Calculated properties

Al$_2$SrTe$_4$ [I422]; r2SCAN+rVV10 and r2SCAN; max. longitudinal piezo coefficient e 0.00 C/m2; highest longitudinal piezoelectric charge constant d 0.0 pC/N; max. piezo charge constant d (shear mode) 3.6 pC/N; absolute value of the hydrostatic piezoelectric modulus d$_h$ 0.0 pC/N; effective g$_{33}$ along the optimum direction 0.0 mV m/N; largest squared thickness coupling factor 0.0 %
SnCdCu$_2$TeSe$_3$ [Cm]; r2SCAN+rVV10 (remark: without LO-TO splitting); ω$_{max}$(Γ) 225 cm-1
La3Ga3Al2SnO14 [P321], at 300 K; DFT-r2SCAN; 50% quantile of the κ$_L$-weighted phonon frequency distribution for a 100 nm grain size 96 cm-1; 90% quantile of the κ$_L$-weighted phonon frequency distribution for a 100 nm grain size 462 cm-1
CdBaO$_2$ [Pnma], temp. 300 K; DFT-r2SCAN; median phonon MFP for thermal transport 22 nm; median phonon group velocity (heat-carrying modes) 2.2 km s⁻¹; median lifetime of heat-carrying phonons 9.1 ps
RhBaGe$_3$ [I4mm]; DFT-r2SCAN; mean Ba on-site force constant 97 N/m; mean Rh on-site force constant 150 N/m; mean Ge on-site force constant 90 N/m
Mg$_2$CaSr$_3$Ba$_2$Si$_4$O$_{16}$ [Pm], free holes; r2SCAN + spin-orbit coupling; Seebeck coefficient (1e+18 cm⁻³ doping, 900 K) 859 uV/K; Seebeck coefficient (1e+19 cm⁻³ doping, 900 K) 661 uV/K; Seebeck coefficient (1e+20 cm⁻³ doping, 900 K) 463 uV/K; Seebeck coefficient (1e+21 cm⁻³ doping, 900 K) 265 uV/K
Y6MnSi2S14 [No. 143], at T = 600 K; DFT-r2SCAN; frequency at 50% cumulative lattice thermal conductivity 44 cm-1; frequency at 90% cumulative lattice thermal conductivity 97 cm-1
K2PtS2 [Immm], at 600 K; DFT-r2SCAN; 50% quantile of the κ$_L$-weighted phonon frequency distribution for a 100 nm grain size 66 cm-1; 90% quantile of the κ$_L$-weighted phonon frequency distribution for a 100 nm grain size 136 cm-1
CdZr$_2$ [I4/mmm]; DFT-r2SCAN; percent a-axis strain at 1% volumetric strain 0.36; percentage change in lattice constant c for a volume change of 1% 0.27
CeNbO4 [C2/c], at 300 K; r2SCAN+U; frequency at 50% cumulative lattice thermal conductivity 66 cm-1; frequency at 90% cumulative lattice thermal conductivity 344 cm-1
Rb$_2$Si$_4$O$_9$ [P6$_3$/m], temp. 600 K; DFT-r2SCAN; frequency at 50% cumulative lattice thermal conductivity 89 cm-1; frequency at 90% cumulative lattice thermal conductivity 460 cm-1
La2ZnTi3O10 [I-4m2]; DFT-r2SCAN; high-frequency dielectric constant ε$_∞$ 5.28; ionic part of the relative permittivity 76.6; optical refractive index 2.30; n$_{max}$ − n$_{min}$ 0.075; normal-incidence reflectivity from ε$_∞$ 0.155; electronic polarizability α$_e$ 27.6 Å³ per formula unit
Nb$_2$ZrZnO$_8$ [P2], free holes; r2SCAN + spin-orbit coupling; Seebeck coefficient (1e+18 cm⁻³ doping, 300 K) 713 uV/K; Seebeck coefficient (1e+19 cm⁻³ doping, 300 K) 515 uV/K; Seebeck coefficient (1e+20 cm⁻³ doping, 300 K) 319 uV/K; Seebeck coefficient (1e+21 cm⁻³ doping, 300 K) 142 uV/K
PtCaSi$_3$ [I4mm]; r2SCAN + spin-orbit coupling (remark: The undoped crystal's own electrons and holes change the coefficient by 10 μV/K or more up to 10²¹ per cm³ at 300 K, up to 10²¹ at 600 K and up to 10²¹ at 900 K, and the second set's often at heavier doping and lower temperature too. Those values, of which some even have their sign reversed, hang on the overlap, and on giving electrons and holes the same relaxation time); intrinsic S$_{aa}$(300 K) -3 uV/K; intrinsic S$_{aa}$(600 K) -5 uV/K; intrinsic S$_{aa}$(900 K) -8 uV/K; Seebeck tensor component S$_{cc}$ at room temperature without doping 3 uV/K; Seebeck tensor component S$_{cc}$ at 600 K without doping 5 uV/K; Seebeck tensor component S$_{cc}$ at 900 K without doping 8 uV/K
Zr$_6$O$_{11}$ [Pmm2]; r2SCAN + spin-orbit coupling (remark: The undoped crystal's own electrons and holes change the coefficient by 10 μV/K or more up to 10¹⁸ per cm³ at 600 K and up to 10¹⁹ at 900 K, and the second set's often at heavier doping and lower temperature too. Those values hang on the gap, and on giving electrons and holes the same relaxation time. r2SCAN usually makes a gap too narrow. HSE06 gives these bands a gap of 1.15 eV); intrinsic S$_{aa}$(600 K) 121 uV/K; intrinsic S$_{aa}$(900 K) 35 uV/K; intrinsic b-axis thermopower at 600 K -194 uV/K; intrinsic b-axis thermopower at 900 K -75 uV/K; Seebeck tensor component S$_{cc}$ at 600 K without doping 682 uV/K; Seebeck tensor component S$_{cc}$ at 900 K without doping 369 uV/K
GeSi$_2$S$_6$ [C2/c]; DFT-r2SCAN; phonon cutoff frequency 586 cm-1; frequency of the uppermost LO branch as q → 0 585 cm-1; average phonon frequency ⟨ω⟩ 276 cm-1; Debye characteristic temperature from the first moment of the phonon spectrum 529 K; width of the largest phonon bandgap 67 cm-1; ZPVE 51.3 meV atom⁻¹